Within r²SCAN+rVV10, the reaction Si-H + HF → Si-F + H2 of one molecule with one Si-H bond in hydrogenated amorphous silicon carbonitride (SiCN:H) with 39% H (modelled as Si36N22C28H54) (at one 1.5 Å bond picked as typical, with the attacked Si bonded to 1 H, 1 N and 2 C, and the leaving H to 1 Si, in the product) (remark: the glass is a bond-switching model) is found to have a Bader charge of the attacked Si of 2.97 e and a Bader charge of the molecule's F of -0.88 e.
Within DD-PBE0, F_O in amorphous In-Ga-Zn-O (In:Ga:Zn = 1:3:6) (at an O site originally bonded to Ga at 1.93 Å, Zn at 1.96 Å, Zn at 1.99 Å, Zn at 2.05 Å) (remark: a learned potential made the glass; not checked against measurements; one site in one model) is found to have a reaction energy of filling the O vacancy (negative if favourable) (from ½F2, charge 0 when empty and +1 when filled, Fermi level at the conduction band minimum) of -4.07 eV and a reaction energy of filling the O vacancy (negative if favourable) (from ½F2, charge +2 when empty and +1 when filled, Fermi level at the conduction band minimum) of -4.73 eV.
B2 OsSi (r2SCAN structure) was studied in HSE06 + Boltzmann transport with a constant mean free path (remark: the same calculation in r2SCAN missed its lab check; the mean Hall coefficient's sign depends on the scattering that is assumed), where its ordinary weak-field Hall coefficient at 295 K (negative if electron-like) equals 0.216 ×10⁻¹⁰ m³/C.
Within r²SCAN with HSE06 band edges, H on O's site in HfO2 (space group Pca21) (on the 4a site with 4 Hf + 3 O neighbours at a mean 2.33 Å) (remark: the carriers may be the host's own; this method missed its lab check on levels) is found to have a zero phonon line (hole capture at charge -1) of 4.80 eV, a relaxation energy (hole capture at charge -1) of 1.45 eV and an emission width at 300 K (hole capture at charge -1) of 0.72 eV.
The ligand transfer F* + AlCl(CH3)2 → CH3* + AlFCl(CH3), which hands CH3 to a top Al atom (originally bonded to 2 O and 2 F) on amorphous Al2O3 with 7.2×10¹⁴ F atoms/cm² (1.11 nm² cell) was studied in r²SCAN+rVV10 (remark: one patch of a glass that a learned potential made; the surface is metastable, as it has a lower form), where its zero-point correction to the activation barrier (from the adsorbed state) equals -0.01 eV, its zero-point correction to the transition-state energy (relative to the separated reactants) equals 0.04 eV, its zero-point correction to the adsorption energy before reaction equals 0.05 eV and its zero-point correction to the reaction energy (from the separated reactants to the separated products) equals 0.01 eV.
Within ωB97M-V//PBE0-D3(BJ), the gas-phase reaction Si(NEt2)(OMe)3 → Si(NHEt)(OMe)3 + C2H4 (remark: not checked against measurements) is found to have a reaction enthalpy at 298 K of 74.1 kJ/mol, a Gibbs energy of reaction at 298 K and 1 bar of 23 kJ/mol, a Gibbs energy of reaction at 500 K and 1 bar of -13 kJ/mol and a Gibbs energy of reaction at 700 K and 1 bar of -47 kJ/mol.
Within r²SCAN+rVV10, a free-standing (110) slab of tetragonal (P42/nmc) Hf0.5Zr0.5O2 with 6 cation layers (indexed on a 3.6 × 3.6 × 5.2 Å cell, Hf and Zr in alternate planes, with 1 × (O replaced by 2 F) on each face per 26 Å² cell) (remark: not checked against measurements; it may have no barrier to the lower form; only metastable) is found to have a mean bond length of F bound to 2 cations (at the face with the lower vacuum level) of 2.14 Å, a mean Bader charge of F bound to 2 cations (at the face with the lower vacuum level) of -0.76 e, a mean bond length of O bound to 2 cations (at the face with the lower vacuum level) of 1.97 Å, a mean Bader charge of O bound to 2 cations (at the face with the lower vacuum level) of -1.17 e, a mean bond length of O bound to 3 cations (at the face with the lower vacuum level) of 2.16 Å and a mean Bader charge of O bound to 3 cations (at the face with the lower vacuum level) of -1.36 e.
Within ωB97M-V//ωB97X-D3(BJ), the gas-phase dissociative ionization e⁻ + NbO2Br → NbOBr + O⁺ + 2 e⁻ (remark: not checked against measurements) is found to have a thermochemical threshold energy at 0 K of 20.36 eV.